## amorphous InGaZnO_x (In/Ga/Zn molar ratio 4/1/1), hydroxyl's O at interstitial H (charge +1)
LAK with a full core hole on r2SCAN geometries results
remark: such values missed their lab check; a learned potential made the glass; some sites aren't minima in HSE06; some sites include a lasting rearrangement of the glass
scatter (1σ) of the shift of the centroid of the O K-edge absorption (over 16 sites): 0.21 eV
shift of the centroid of the O K-edge absorption (relative to the same atom without the defect, mean over the 3 sites where it's bonded to 2 In): 1.13 eV
shift of the centroid of the O K-edge absorption (relative to the same atom without the defect, mean over the 5 sites where it's bonded to 2 In and 1 Zn): 1.11 eV
shift of the centroid of the O K-edge absorption (relative to the same atom without the defect, mean over the 5 sites where it's bonded to 3 In): 1.05 eV

## underdense amorphous InGaZnO<sub>4</sub> of density 4.75 g/cm³, hydroxyl's O at interstitial H (charge +1)
r2SCAN with half a core hole results
remark: such values missed their lab check; a learned potential made the glass; some sites include a lasting rearrangement of the glass
scatter (1σ) of the shift of the centroid of the O K-edge absorption (over 16 sites): 0.27 eV
shift of the centroid of the O K-edge absorption (relative to the same atom without the defect, mean over the 3 sites where it's bonded to 2 In): 1.57 eV
shift of the centroid of the O K-edge absorption (relative to the same atom without the defect, mean over the 3 sites where it's bonded to 2 In and 1 Zn): 1.31 eV
shift of the centroid of the O K-edge absorption (relative to the same atom without the defect, mean over the 6 sites where it's bonded to 1 In and 2 Zn): 1.30 eV